{"formula": "Fe2RhNi", "sg": "P4/mmm", "case": "-1.5% uniaxial strain along [001]", "xc": "DFT (PBE)", "a [Å]": 3.037, "c [Å]": 10.84, "ρ [g/cc]": 9.081, "average nearest-neighbor distance [Å]": 2.521, "minimum first-shell distance around Fe [Å]": 2.472, "maximum distance from Fe to its first-shell neighbors [Å]": 2.604}
{"formula": "B₂Ca₃Co₆Ni", "sg": "R3̄m, no. 166", "xc": "DFT (PBE)", "a [Å]": 5.108, "c [Å]": 21.40}
{"formula": "WMoSe4", "sg": "P-6m2", "case": "+4.5% biaxial strain in the (0001) plane", "xc": "PBE+D3(BJ)", "a [Å]": 3.427, "c [Å]": 12.54, "ρ [g/cc]": 7.753, "average nearest-neighbor distance [Å]": 2.563, "minimum first-shell distance around Mo [Å]": 2.561, "maximum distance from Mo to its first-shell neighbors [Å]": 2.561}
{"formula": "Cu2ZnSnS4", "sg": "Pmn21", "xc": "DFT (r2SCAN)", "a [Å]": 7.606, "unit-cell edge length b [Å]": 6.613, "c [Å]": 6.305, "ρ [g/cc]": 4.602, "average nearest-neighbor distance [Å]": 2.316, "minimum distance from Sn to any other atom [Å]": 2.428, "measured": "Cu2ZnSnS4 (kesterite, I-4): density = 4.547 g/cm³ (powder, X-ray density, X-ray diffraction)"}
{"formula": "AgPd₂Sb₄V₂", "sg": "I4/mmm, no. 139", "xc": "DFT (PBE)", "a [Å]": 4.286, "c [Å]": 42.38}
{"formula": "Cu₅In₃O₄", "sg": "Pm, no. 6", "case": "pressurized to 2 GPa", "xc": "DFT (PBEsol)", "a [Å]": 5.176, "unit-cell edge length b [Å]": 6.339, "c [Å]": 5.616, "ρ [g/cc]": 6.924, "average nearest-neighbor distance [Å]": 1.948, "minimum first-shell distance around O [Å]": 1.818}
{"formula": "CoMnNi₆", "sg": "P4/mmm, no. 123", "xc": "DFT (PBE)", "a [Å]": 3.545, "c [Å]": 7.115, "ρ [g/cc]": 8.656, "average nearest-neighbor distance [Å]": 2.488, "minimum first-shell distance around Mn [Å]": 2.507, "maximum distance from Mn to its first-shell neighbors [Å]": 2.540}
{"formula": "α-OSn", "sg": "P4/nmm, no. 129", "case": "(001) biaxial strain, ε = +1.2%", "xc": "PBE+D3(BJ)", "a [Å]": 3.884, "c [Å]": 4.709, "ρ [g/cc]": 6.299, "average nearest-neighbor distance [Å]": 2.255, "minimum first-shell distance around Sn [Å]": 2.255, "maximum distance from Sn to its first-shell neighbors [Å]": 2.255, "measured": "unstrained OSn (litharge type (B10), P4/nmm): a = 3.802, c = 4.836 Å (299 K); unstrained OSn (romarchite, P4/nmm): density = 6.398 g/cm³ (X-ray density)"}
{"formula": "MgO₃Zn₂", "sg": "C2/m, no. 12", "case": "uniaxial [100] strain of +1.6%", "xc": "DFT (PBEsol)", "a [Å]": 15.87, "unit-cell edge length b [Å]": 3.009, "c [Å]": 5.180, "ρ [g/cc]": 5.803, "average nearest-neighbor distance [Å]": 2.107, "minimum first-shell distance around Mg [Å]": 2.098}
{"formula": "S", "sg": "P3₁21, no. 152", "case": "(0001) biaxial strain, ε = +1.5%", "xc": "PBE+D3(BJ)", "a [Å]": 4.392, "c [Å]": 4.400, "ρ [g/cc]": 2.173, "average nearest-neighbor distance [Å]": 2.076, "minimum first-shell distance around S [Å]": 2.076, "maximum distance from S to its first-shell neighbors [Å]": 2.076, "measured": "unstrained S (S8 molecular solid, Fddd): density = 2.07 g/cm³ (298 K)"}
{"formula": "cubic GeSe", "xc": "DFT (r2SCAN)", "a [Å]": 5.615, "ρ [g/cc]": 5.687, "average nearest-neighbor distance [Å]": 2.808, "measured": "a = 5.73 Å (high-temperature cubic B1); GeSe (orthorhombic, Pnma): density = 5.56 g/cm³"}
{"formula": "BeF₄KNa", "sg": "P6₃, no. 173", "xc": "DFT (r2SCAN)", "a [Å]": 5.286, "c [Å]": 8.691, "ρ [g/cc]": 2.323, "average nearest-neighbor distance [Å]": 1.798}